DFT results

* Ga2Se2Te in I4_1md, +3% (100) biaxial strain: PET-OMat-S (machine-learned potential) total energy per atom referenced to zero strain 6.900 meV atom⁻¹, average in-plane stress (σ_xx + σ_yy)/2 (tensile > 0) 1.198 GPa
* InSbTe3 in R3m, sheared by +3% between the [1-100] and [0001] axes: r2SCAN+D3(BJ) total energy per atom referenced to zero strain 0.465 meV atom⁻¹, shear stress 0.149 GPa